Calculated properties

formula  symmetry  system  theory  result
normal spinel magnesium indium sulfide  -  -  Boltzmann equation in r²SCAN+rVV10  ratio of coherence conductivity κ_c to total lattice thermal conductivity κ_L at 300 K (BTE with the r2SCAN functional) 5.92 %; anisotropy factor κ_lat(max)/κ_lat(min) at T = 300 K from the BTE with the r2SCAN meta-GGA 1.00; lowest directional κ_L at 300 K (r2SCAN, phonon BTE) 7.03 W/(m·K); mean relative phonon linewidth at 300 K (dispersion-corrected r2SCAN) 2.0 %; orientation-averaged phonon thermal conductivity at 300 K from r²SCAN Boltzmann transport calculations 7.03 W/(m·K)
monoclinic TiNi4GeO8  Cm  -  r²SCAN+U  crystal density 5.54 g/cm^3; ΔE vs. competing phases 85 meV atom⁻¹
Y3Co2Ge7  Cmmm  (101) surface, no spin  r²SCAN  work function 4.0 eV
rhombohedral LiGe3SbSe5  R3m  -  r²SCAN+rVV10  calculated E_g 0.8 eV
orthorhombic Pt2Nb  Immm  -  GGA-PBEsol  crystal density 17.20 g/cm^3; ΔE vs. competing phases -44 meV atom⁻¹; Fermi-level density of states 0.54 per eV per atom
monoclinic CdAg2SiTe3Se  Cm  -  r²SCAN+rVV10  lowest optical phonon frequency ω_opt(Γ) 25 cm⁻¹; highest zone-centre phonon wavenumber with the longitudinal-optical (LO) correction 390 cm⁻¹; Pekar factor 1/ε_∞ − 1/ε_0 0.0261
tetragonal Pt4Pd  I4/m  -  r²SCAN  cell volume per atom 15 Å^3/atom
orthorhombic Mo2LiO4  Imm2  -  HSE06  magnetic moment 0.1 μB per atom